| Compound | Space group | Method | net magnetic moment μ [Bohr magnetons per atom] |
|---|---|---|---|
| RhAuZn2 | Pmmm | r²SCAN | 0.00 |
| LuPt2Si2 | C2/m | GGA-PBEsol | 0.00 |
| BaIr2P2 | I4/mmm | GGA-PBE | 0.00 |
| matlockite-type PbBrF | - | HSE06+D3 | 0.00 |
| Ca3Ni8Ag | Cm | r²SCAN | 0.21 |
| BaRhIrSb2 | I-4m2 | r2SCAN+rVV10 | 0.00 |
| RhAlSi | Pnma | r²SCAN | 0.00 |
| ZnIr2S4 | Fd-3m | r²SCAN | 0.00 |
| Y2Ir2Cd | Immm | r²SCAN | 0.00 |
| TiCoGa4Ge | P4/mmm | GGA-PBE | 0.00 |
| AuCu3-type UGe3 | - | r²SCAN | 0.00 |
| LiHf2Te3 | P63/mmc | r2SCAN+rVV10 | 0.00 |
| Ra2ZnAs2 | Ibam | r2SCAN+rVV10 | 0.00 |
| zinc-blende HgSe | F-43m | GGA-PBE | 0.00 |
| NaAlS2 | I-42d | r2SCAN+rVV10 | 0.00 |
| BaRh2B2H | I4mm | r²SCAN | 0.00 |
| BiCu3S3 | R3m | r²SCAN | 0.00 |
| NaBaSb | P63/mmc | r2SCAN+rVV10 | 0.00 |
| KH4F5 | I-42m | r2SCAN+rVV10 | 0.00 |
| AgSb2Te4 | R3m | r2SCAN+rVV10 | 0.00 |
| InAsO4 | P21/c | r2SCAN+rVV10 | 0.00 |
| BaPd2 | Imma | r2SCAN+rVV10 | 0.00 |
| La2Co2Ga | C2/c | r²SCAN | 0.00 |
| Ca2BeAs2 | Ibam | r2SCAN+rVV10 | 0.00 |
| LiPbIO6 | P312 | r2SCAN+rVV10 | 0.00 |
| zinc-blende BeSe | F-43m | r2SCAN+rVV10 | 0.00 |
| Rb2YbI2Cl2 | I4/mmm | r2SCAN+rVV10 | 0.00 |
| Bi2Pd2Pt7Te6 | Cm | r2SCAN+rVV10 | 0.00 |
| LaIrSn | Pnma | r²SCAN | 0.00 |
| Cs2ThB6O12 | R-3 | r2SCAN+rVV10 | 0.00 |
| CeThN2 | R-3m | GGA-PBE | 0.00 |
| Ba7Cu4S4 | P-3m1 | GGA-PBE | 0.00 |